Simulation summary

Y$_{3}$Ag$_{2}$Ga (No. 123) was studied in r2SCAN meta-GGA, where its cell volume per atom equals 23 A^3/atom.
Within PET-MAD-S 1.6 (machine-learned potential), LaTaO$_{4}$ (No. 36) (+1.5% biaxial strain in the (100) plane) is found to have a strain energy of 4.079 meV per atom and a mean biaxial stress (tension positive) of 3.091 GPa.
Within DFT (PBEsol), KCu$_{3}$O$_{2}$ (No. 3) (remark: doubtful) is found to have a total (electronic + ionic) dielectric constant of 10.
Li$_{3}$H$_{3}$N$_{2}$ (No. 6) was studied in r2SCAN meta-GGA, where its cell volume per atom equals 8 A^3/atom.
Hf2Nb2N3 (I4/mmm) was studied in r2SCAN+rVV10, where its theoretical VBM–CBM gap equals 0.0 eV.
Within PBEsol+D3(BJ), Cs$_{2}$KCuF$_{6}$ (No. 225) (-1.6% biaxial strain in the (111) plane) is found to have a magnetic moment of 0.2 μ_B/atom.
Ni$_{4}$Au (No. 166) (at 6 GPa) was studied in r2SCAN meta-GGA, where its ΔV/V equals -2.909 %.
Within r2SCAN meta-GGA, ilmenite CdSnO$_{3}$ (+1.5% uniaxial strain along [11-20]) is found to have a lattice parameter along the a axis of 5.471 Å, a c-axis lattice parameter of 14.96 Å, a theoretical density of 7.099 g/cm3, a mean NN distance of 2.089 Å, a shortest Sn–neighbor distance in the first coordination shell of 2.051 Å and a maximum distance from Sn to its first-shell neighbors of 2.124 Å. In experiments on unstrained CdSnO3 (ilmenite, R-3), a = 5.453, c = 14.96 Å (298 K). In experiments on unstrained CdSnO3 (perovskite type, Pnma), the density is 7.615 g/cm³ (X-ray cell volume).
In$_{5}$N$_{3}$As$_{2}$ (No. 166) was studied in DFT-LDA (remark: doubtful: it includes the strain energy of another functional's geometry), where its enthalpy of formation equals 0.1 eV per atom.
Rb$_{2}$HfI$_{6}$ (No. 148) was studied in rVV10, where its enthalpy of formation equals -1.6 eV per atom.
1T-PdSe$_{2}$ (No. 164) was studied in r2SCAN+D3(BJ), where its lattice parameter along the a axis equals 3.749 Å, its c-axis lattice parameter equals 4.864 Å, its theoretical density equals 7.415 g/cm3, its mean NN distance equals 2.521 Å and its average distance from Se to its 3 nearest neighbors equals 2.521 Å. When PdSe2 (distorted pyrite-type orthorhombic, Pbca) is measured, the density is 6.77 g/cm³.
Zr$_{2}$CN (No. 59) (on the lattice of Nb2CN) was studied in DFT (PBEsol), where its electron-phonon resistivity at 300 K equals 8 μΩ-cm.
MoRhPt (No. 107) was studied in DFT-LDA, where its electronic DOS in a window of about ±0.2 eV centered on the Fermi energy equals 0.764 states/eV per atom, its average band velocity magnitude at E$_{F}$ equals 5.085 10⁵ m/s, its Drude plasma energy ħω_p averaged over directions equals 6.913 eV, its in-plane Drude plasma frequency equals 7.851 eV, its direction-averaged resistivity scaling figure of merit (ρ$_{0λ}$) equals 6.636 10⁻¹⁶ Ω m² and its ρλ figure of merit for basal-plane transport equals 5.141 10⁻¹⁶ Ω m².
Within HSE06 hybrid DFT, RbH$_{2}$PO$_{3}$S (No. 8) (on the lattice of KH2PO3S) is found to have a mean NN distance of 1.497 Å and an avg. NN distance at the Rb site (5 neighbors) of 3.007 Å.
Ta$_{2}$Zr$_{2}$MoP$_{5}$ (No. 187) was studied in HSE06 hybrid DFT, where its theoretical VBM–CBM gap equals 0.0 eV.
Within DFT (PBEsol), TiW$_{2}$C$_{2}$ (No. 71) is found to have a cell volume per atom of 12 A^3/atom.